DFT results

DFT-PBEsol gives the tetragonal SrMg2Y(1 1 0) surface (P4/mmm) (5.6 Å thin film) an electron work function of 2.82 eV.

hybrid DFT (HSE06) gives substitutional silicon on the phosphorus site (Si_P) (site 3 of 4) in rhombohedral InAl6P4As3 (R3m) (1/12 substitution) (remark: doubtful: it includes the strain energy of another functional's geometry) an energy of substitution of 2.72 eV.

DFT-PBEsol gives the tetragonal TaFe2Pt(1 0 0) surface (I-4m2) (3.7 Å thin film) a magnetization M of 0.97 μB/atom.

hybrid DFT (HSE06) predicts that the (101) surface of scheelite SrWO4 (I41/a) (4.9 Å film) has an IP of 7.95 eV.

DFT (r2SCAN) gives a neutral iron antisite on the iodine site (Fe_I) in cubic K2FeO6I (Fm-3m) (relative to the pure elements, supercell of 40 atoms) (remark: not the ground state; doubtful) a formation energy E_f of -0.29 eV.

HSE12 gives RuNi2Pt2Pd (I-4m2) (remark: doubtful: the cells may be in different spin or electronic states, so their differences needn't come from the stated change) a mean atomic volume of 14.1 Å^3/atom.

PBEsol+DMFT predicts that Mn substituting for Sc in Sc6MoO12 (R-3) (1 in 18) has a maximum PM-phase persistent d-shell moment of 3.898 Bohr magnetons and a maximum equal-time d-shell moment of 3.983 Bohr magnetons.

hybrid DFT (HSE06) predicts that the tetragonal ScV4Ru5(1 0 1) surface (P4/mmm) (11.8 Å thin film) has a density of states within about 0.2 eV of the Fermi energy of 0.573 states/eV per atom.